crystal, space group, case, method, remark, result, observed
trigonal ordered Cd0.75Mg0.25S0.25Se0.75, "P3m1, trigonal", -, PET-MAD-S 1.6 (machine-learned potential), -, lowest optical phonon frequency at Γ (imaginary shown as negative) 31.16 1/cm, -
rhombohedral Ag5CoSn2 intermetallic, "R3m, rhombohedral", -, PET-OMat-S (machine-learned potential), -, lowest optical phonon frequency at Γ (imaginary shown as negative) 33.93 1/cm, -
TaZnAl2, I4/mmm, -, SevenNet-l3i5 (machine-learned potential), -, lowest optical phonon frequency at Γ (imaginary shown as negative) 100.8 1/cm, -
hexagonal Nb6FeSb2 (niobium iron antimonide), "P-62m, hexagonal", -, HISS, -, lowest optical phonon frequency at Γ (imaginary shown as negative) 76.49 1/cm, -
monoclinic ZrPt2Se6 (zirconium platinum selenide), "C2/m, monoclinic", -, PET-MAD-S 1.6+D3(BJ) (machine-learned potential), -, lowest optical phonon frequency at Γ (imaginary shown as negative) 18.08 1/cm, -
ZrRhAl, P-62m, -, GGA-PBEsol, -, lowest optical phonon frequency at Γ (imaginary shown as negative) 106.0 1/cm, -
orthorhombic ScTiNb2Si2 (scandium titanium niobium silicide), "Ima2, orthorhombic", -, SevenNet-0 (machine-learned potential), doubtful: it relaxed to a cell whose proportions differ from the given one's by over 8%, lowest optical phonon frequency at Γ (imaginary shown as negative) 66.10 1/cm, -
GaAl5P4As2, Cm, -, GFN1-xTB (tight binding), -, lowest optical phonon frequency at Γ (imaginary shown as negative) 59.31 1/cm, -
tetragonal CsAuC2 (cesium gold carbide), "P4_2/mmc, tetragonal", -, BLYP+D3(BJ), -, lowest optical phonon frequency at Γ (imaginary shown as negative) 22.06 1/cm, -
hexagonal Hf3Co2Cu3 intermetallic, "P-62m, hexagonal", -, SevenNet-0 (machine-learned potential), doubtful: it relaxed to a cell whose proportions differ from the given one's by over 8%, lowest optical phonon frequency at Γ (imaginary shown as negative) 71.09 1/cm, -
Ag6Cu, C2/m, -, EAM (force field), -, lowest optical phonon frequency at Γ (imaginary shown as negative) 60.04 1/cm, -
monoclinic Cd3Be3Se2Te4, "Cm, monoclinic", -, MACE-MPA-0 (machine-learned potential), -, lowest optical phonon frequency at Γ (imaginary shown as negative) 38.07 1/cm, -
tetragonal MnFe2MgN (manganese iron magnesium nitride), "P4/mmm, tetragonal", -, LDA, doubtful, lowest optical phonon frequency at Γ (imaginary shown as negative) 145.4 1/cm, -
monoclinic TeAsI, "C2/m, monoclinic", -, PET-MAD-S 1.6+D3(BJ) (machine-learned potential), -, lowest optical phonon frequency at Γ (imaginary shown as negative) 43.00 1/cm, -
cubic Ru5Co3 intermetallic, "Im-3m, cubic", -, GGA-PBEsol, doubtful, lowest optical phonon frequency at Γ (imaginary shown as negative) -226.1 1/cm, -
rhombohedral Hg3S2Se, "R3m, rhombohedral", -, GGA-PBEsol, -, lowest optical phonon frequency at Γ (imaginary shown as negative) 20.65 1/cm, -
monoclinic C6H2F4O2, "P2_1/c, monoclinic", +1% biaxial strain in the (010) plane, HSE06+D3(BJ), -, lowest optical phonon frequency at Γ (imaginary shown as negative) 33.43 1/cm, -
tetragonal TaRu2Al2Ge (tantalum ruthenium aluminum germanide), "I4/mmm, tetragonal", -, HSE, -, lowest optical phonon frequency at Γ (imaginary shown as negative) 50.90 1/cm, -
hexagonal lanthanum(III) oxide, "P-3m1, trigonal", -2% uniaxial strain along [11-20], GGA-PBEsol, -, lowest optical phonon frequency at Γ (imaginary shown as negative) 103.1 1/cm; mean high-frequency relative permittivity 4.865; mean long-wavelength refractive index 2.206, "unstrained La2O3 (P-3m1): electronic permittivity 4 (from refractive index squared), refractive index 2.03 (at 589 nm)"
tetragonal Sc5Ag4Li intermetallic, "P4/mmm, tetragonal", -, GGA-PBEsol, -, lowest optical phonon frequency at Γ (imaginary shown as negative) 50.18 1/cm, -
rhombohedral BiGe6As, "R3m, rhombohedral", -, PET-OMat-S (machine-learned potential), -, lowest optical phonon frequency at Γ (imaginary shown as negative) 16.83 1/cm, -
CdZn3S2Se2, Pmm2, -, PET-MAD-S 1.6 (machine-learned potential), -, lowest optical phonon frequency at Γ (imaginary shown as negative) 47.17 1/cm, -
monoclinic ThSnSe3 (thorium tin selenide), "P2_1/m, monoclinic", -, MACE-MPA-0 (machine-learned potential), -, lowest optical phonon frequency at Γ (imaginary shown as negative) 37.57 1/cm, -
hexagonal ordered Hf3Ga0.5Al0.5, "P-6m2, hexagonal", -, MACE-MPA-0 (machine-learned potential), -, lowest optical phonon frequency at Γ (imaginary shown as negative) 50.25 1/cm, -
tetragonal LuFeSi (lutetium iron silicide), "I4/mmm, tetragonal", -, GGA-PBEsol, -, lowest optical phonon frequency at Γ (imaginary shown as negative) 101.8 1/cm, -
MnCo2In, Fm-3m, -, HSE12, doubtful, lowest optical phonon frequency at Γ (imaginary shown as negative) 161.1 1/cm, -
tetragonal Sc2RuFeO6 (scandium ruthenium iron oxide), "P4/mmm, tetragonal", -, MACE-MPA-0 (machine-learned potential), -, lowest optical phonon frequency at Γ (imaginary shown as negative) -366.7 1/cm, -
orthorhombic ordered In0.5Sc0.5N, "Pmc2_1, orthorhombic", -, PET-OMAD-S (machine-learned potential), -, lowest optical phonon frequency at Γ (imaginary shown as negative) 77.02 1/cm, -
monoclinic C28H20N2O2S2, "P2_1/c, monoclinic", at 2 GPa, PET-MAD-S 1.6+D3(BJ) (machine-learned potential), -, lowest optical phonon frequency at Γ (imaginary shown as negative) 37.27 1/cm, -
hexagonal tripotassium bismuthide, "P6_3/mmc, hexagonal", at 1 GPa, LDA, -, lowest optical phonon frequency at Γ (imaginary shown as negative) 30.68 1/cm, -
hexagonal ordered NaHgGe0.5Sn0.5, "P-6m2, hexagonal", -, PBEsol+SOC, -, lowest optical phonon frequency at Γ (imaginary shown as negative) -46.17 1/cm, -
hexagonal BaBi intermetallic, "P6_3/mmc, hexagonal", -, vdW-DF-C09, -, lowest optical phonon frequency at Γ (imaginary shown as negative) -38.18 1/cm, -